crystal & symmetry & system & functional & remark & result \\
\hline
In$_{2}$Zr & I4$_{1}$/amd, no. 141 & - & GGA-PBEsol & - & electronic DOS in a window of about ±0.4 eV centered on the Fermi energy 0.391 states/eV per atom \\
Co$_{12}$Pt$_{3}$Fe & P4/mmm, no. 123 & - & GGA-PBEsol & - & electronic DOS in a window of about ±0.4 eV centered on the Fermi energy 1.197 states/eV per atom; spin polarization near E$_{F}$ -53.54 %; largest on-site spin moment 2.535 Bohr magnetons \\
Lu$_{2}$MgB$_{6}$ & P6/mmm, no. 191 & ordered P6/mmm structure with 67% unlike-atom pairs & r²SCAN & - & electronic DOS in a window of about ±0.4 eV centered on the Fermi energy 0.226 states/eV per atom \\
Ni$_{5}$CoFe$_{4}$Mn$_{2}$ & Pmm2, no. 25 & under uniaxial strain of +1% in the [010] direction, other dimensions fixed & GGA-PBEsol & - & electronic DOS in a window of about ±0.4 eV centered on the Fermi energy 1.161 states/eV per atom; spin polarization near E$_{F}$ 10.94 %; largest on-site spin moment 2.545 Bohr magnetons; strain energy 1.241 meV/atom; σ (uniaxial, tension positive) 3.473 GPa \\
VCuO$_{3}$ & Im-3, no. 204 & under biaxial strain of -3% in the (001) plane & GGA-PBEsol & - & electronic DOS in a window of about ±0.4 eV centered on the Fermi energy 0.473 states/eV per atom; strain energy 27.39 meV/atom; direction-averaged in-plane stress σ$_{ip}$ (positive for tension) -15.63 GPa \\
Zn$_{2}$Sn$_{4}$S$_{3}$Se$_{3}$ & C2/m, no. 12 & 3 GPa & AM05 & - & electronic DOS in a window of about ±0.4 eV centered on the Fermi energy 0.128 states/eV per atom \\
Ir$_{2}$VTa & I4/mmm, no. 139 & - & v2-sregTM & - & electronic DOS in a window of about ±0.4 eV centered on the Fermi energy 0.963 states/eV per atom \\
nickel diselenide & Pbca, no. 61 & - & HSE & - & electronic DOS in a window of about ±0.4 eV centered on the Fermi energy 0.507 states/eV per atom \\
Y$_{2}$La$_{4}$Ge$_{3}$Se$_{3}$ & C2/m, no. 12 & - & optB88-vdW & - & electronic DOS in a window of about ±0.4 eV centered on the Fermi energy 0.364 states/eV per atom \\
Bi$_{8}$O$_{8}$Te$_{3}$S & P4/mmm, no. 123 & - & SG4 & - & electronic DOS in a window of about ±0.4 eV centered on the Fermi energy 0.043 states/eV per atom \\
CuNi$_{2}$Sc$_{3}$ & P-3m1, no. 164 & (0001)-plane biaxial strain: -2.4%, cell clamped out of plane & r²SCAN & - & electronic DOS in a window of about ±0.4 eV centered on the Fermi energy 0.636 states/eV per atom; strain energy 15.56 meV/atom; direction-averaged in-plane stress σ$_{ip}$ (positive for tension) -6.831 GPa \\
AlCo$_{2}$Mn & P4/mmm, no. 123 & - & mBEEF & doubtful: the average over energy may be far from the value at the Fermi level itself, and can even change the other way & electronic DOS in a window of about ±0.4 eV centered on the Fermi energy 0.620 states/eV per atom \\
InLa$_{6}$Se$_{8}$ & Fm-3m, no. 225 & - & GGA-PBEsol & - & electronic DOS in a window of about ±0.4 eV centered on the Fermi energy 0.421 states/eV per atom; polycrystalline shear modulus in the Voigt-Reuss-Hill approximation 26.55 GPa; Hill-averaged Young's modulus 69.84 GPa; elastic stiffness coefficient c$_{11}$ 151.1 GPa; elastic stiffness coefficient c$_{12}$ 19.06 GPa; elastic stiffness coefficient c$_{44}$ 12.86 GPa \\
C18H8N4Se2 & C2/m & at 1 GPa & TASK & - & electronic DOS in a window of about ±0.4 eV centered on the Fermi energy 0.123 states/eV per atom \\
Ni$_{3}$Pt$_{5}$ & P4/mmm, no. 123 & magnetic moments reversed on every other (110) plane & r²SCAN & - & electronic DOS in a window of about ±0.4 eV centered on the Fermi energy 1.103 states/eV per atom; largest on-site spin moment 0.988 Bohr magnetons \\
Zn$_{17}$Y$_{2}$ & R-3m, no. 166 & (0001)-plane biaxial strain: +2.4%, cell clamped out of plane & GGA-PBEsol & - & electronic DOS in a window of about ±0.4 eV centered on the Fermi energy 0.254 states/eV per atom; strain energy 10.80 meV/atom; direction-averaged in-plane stress σ$_{ip}$ (positive for tension) 5.149 GPa \\
Au3GaSbBi & P21/m & on the lattice of Au3InSbBi & GGA-PBEsol & - & electronic DOS in a window of about ±0.4 eV centered on the Fermi energy 0.393 states/eV per atom \\
SnIn$_{7}$Au$_{4}$Rh$_{2}$ & Pm, no. 6 & - & DFT-LDA & - & electronic DOS in a window of about ±0.4 eV centered on the Fermi energy 0.390 states/eV per atom \\
NbS2 & Pa-3 & - & r2SCAN+D3(BJ) & - & electronic DOS in a window of about ±0.4 eV centered on the Fermi energy 0.927 states/eV per atom; ΔE (vs. R3m phase) 394.1 meV/atom \\
Fe3Co2Ni7 & C2 & +2% biaxial strain in the (001) plane & HSE & - & electronic DOS in a window of about ±0.4 eV centered on the Fermi energy 0.213 states/eV per atom; spin polarization near E$_{F}$ 2.80 %; largest on-site spin moment 3.391 Bohr magnetons \\
La6P2SbAs3 & Cm & - & HSE & - & electronic DOS in a window of about ±0.4 eV centered on the Fermi energy 0.079 states/eV per atom \\
Cu2STe & R3m & at 3 GPa & r²SCAN & - & electronic DOS in a window of about ±0.4 eV centered on the Fermi energy 0.675 states/eV per atom \\
SnZnTi$_{6}$ & P4/mmm, no. 123 & under uniaxial strain of -2% in the [001] direction & GGA-PBEsol & - & electronic DOS in a window of about ±0.4 eV centered on the Fermi energy 1.290 states/eV per atom; strain energy 1.596 meV/atom; σ (uniaxial, tension positive) -1.215 GPa \\
SnAg$_{3}$Te$_{4}$ & Pmn2$_{1}$, no. 31 & - & r²SCAN & - & electronic DOS in a window of about ±0.4 eV centered on the Fermi energy 0.486 states/eV per atom \\
WTa$_{3}$B$_{4}$ & P-1, no. 2 & - & r²SCAN & - & electronic DOS in a window of about ±0.4 eV centered on the Fermi energy 0.265 states/eV per atom; total energy with respect to the Cm-ordered phase 2.233 meV/atom \\
WNb$_{2}$VSe$_{8}$ & Pmm2, no. 25 & - & rVV10 & - & electronic DOS in a window of about ±0.4 eV centered on the Fermi energy 0.467 states/eV per atom; largest on-site spin moment 1.164 Bohr magnetons \\
Al$_{3}$PtTiTa & P-3m1, no. 164 & ordered P-3m1 structure with 62% unlike-atom pairs & vdW-DF3-opt1 & - & electronic DOS in a window of about ±0.4 eV centered on the Fermi energy 0.683 states/eV per atom \\
Sn$_{3}$TaTe$_{8}$ & P-3m1, no. 164 & - & r2SCAN+D3(BJ) & - & electronic DOS in a window of about ±0.4 eV centered on the Fermi energy 0.453 states/eV per atom \\
Bi$_{4}$GaSe$_{7}$ & P-3m1, no. 164 & - & r2SCAN+rVV10 & - & electronic DOS in a window of about ±0.4 eV centered on the Fermi energy 0.231 states/eV per atom \\
Sc2Co3Si & P63/mmc & - & r²SCAN & - & electronic DOS in a window of about ±0.4 eV centered on the Fermi energy 0.901 states/eV per atom; polycrystalline shear modulus in the Voigt-Reuss-Hill approximation 87.11 GPa; Hill-averaged Young's modulus 222.9 GPa; elastic stiffness coefficient c$_{11}$ 311.1 GPa; elastic stiffness coefficient c$_{12}$ 85.20 GPa; elastic stiffness coefficient c$_{13}$ 108.1 GPa \\
GaHf$_{4}$O$_{8}$ & F-43m, no. 216 & under biaxial strain of -1% in the (001) plane & r2SCAN+SOC & - & electronic DOS in a window of about ±0.4 eV centered on the Fermi energy 0.225 states/eV per atom; strain energy 1.121 meV/atom; direction-averaged in-plane stress σ$_{ip}$ (positive for tension) -1.093 GPa \\
Cu$_{2}$Ir$_{4}$TiZr & P4/mmm, no. 123 & - & vdW-DF2 & - & electronic DOS in a window of about ±0.4 eV centered on the Fermi energy 0.741 states/eV per atom \\